First-principles data

Calculations on a C atom (in CH3In; bonded to 3 H and In) of reacted InMe3 (split into CH3ClIn (with Cl from the slab, on Si) and C2H6 (with no bond to the surface)) on Cl/Si0.5Ge0.5(100)-(2×1) with two Cl per dimer, one on each atom (coverage 0.82 per nm²) with r2SCAN+rVV10 (remark: one random arrangement of the alloy; other products may be lower) yield a C-H bond distance of 1.09 Å, a C-In bond distance of 2.14 Å and a height relative to the topmost heavy atom of the surface before adsorption of 2.2 Å.
Calculations on antipolar orthorhombic (Pbca) Hf0.5Zr0.5O2 with La on 6.25% of the cation sites and H on 3.12% of the anion sites (stress-free, one quasi-random Hf15Zr15La2O62H2 cell) with HSE06 on r2SCAN+rVV10 geometries (remark: not checked against measurements) yield a highest occupied level relative to that of the polar Pca2_1 phase, aligned at the anions of -0.03 eV and a CBM relative to the polar Pca21 phase's CBM, anion-aligned of -0.17 eV.
Calculations on an O atom (bonded to 3 Ga; 2.97 Å from the defect) at an O vacancy (charge +2; the missing O was bonded to 2 Ga and 1 Zn; nearest metals Ga at 2.5 Å, Zn at 2.7 Å, Ga at 2.7 Å, Ga at 2.9 Å and Ga at 3.1 Å) in amorphous 1:2:1 indium-gallium-zinc oxide with DFT (r2SCAN) (remark: such values missed their lab check; a learned potential made the glass) yield a ¹⁷O C_Q of 6.22 MHz and an asymmetry parameter η of the electric field gradient tensor of 0.08.
Calculations on the polar Pca2₁ phase of Hf0.25Zr0.75O2 with 3.12 cat.% Ge (stress-free, one quasi-random Zr24Hf7GeO64 cell, uniform polarization reversal with oxygen crossing the cation planes, through Pbcm) with r2SCAN+rVV10 yield an anion switching displacement relative to the cations (mean) of 0.738 Å and an effective charge of an anion over its travel of -2.04 e.